Task: estimate the RPA+ on HSE06's orbitals result for migration of the Sn_In–V_In pair in zinc-blende indium monophosphide (q=-2) (remark: this method missed its lab check).
Answer: migration barrier in all three dimensions 2.03 eV

Q: What does HSE give for Cr migration by the interstitial mechanism in MgO (Fm-3m) (rock-salt, charge +3, unpaired electrons: 3) (remark: 1 of the search's elastic bands or relaxations gave no result, which could hide a lower path; In r2SCAN a form with the displaced host atom further from the guest, or the host further rearranged, lies up to 0.8 eV below the lowest compact form)?
A: The energy barrier for three-dimensional migration is 1.49 eV.

Task: estimate the RPA+ on HSE06's orbitals result for Hfᵢ migration in diamond-cubic germanium (q=+2, unpaired electrons: 2) (remark: The program warned of gap_may_close).
Answer: migration barrier in all three dimensions 1.65 eV

Task: estimate the RPA+ on HSE06's orbitals result for Cᵢ migration in hexagonal boron nitride (q=0, unpaired electrons: 2) (remark: this method missed its lab check).
Answer: migration energy within the (0 0 1) plane 0.55 eV

Q: What does r²SCAN give for La migration by the interstitial mechanism in LiTaO3 (R3c) (rhombohedral, charge +3)?
A: The migration barrier within the (0 0 1) plane is 4.92 eV and the three-dimensional diffusion barrier (upper limit) is 4.97 eV.

Q: What does RPA+ on r2SCAN's orbitals give for C migration by the interstitial mechanism in MoS2 (bulk 2H, charge 0) (remark: this method missed its lab check)?
A: The migration energy within the (0 0 1) plane is 2.04 eV.

Q: What does HSE give for Pᵢ migration in zinc-blende aluminium arsenide (q=+1)?
A: The energy barrier for three-dimensional migration is 0.79 eV.

Task: estimate the HSE result for H migration by the interstitial mechanism in ZrO2 (P42/nmc) (tetragonal, charge +1).
Answer: energy barrier for three-dimensional migration 0.36 eV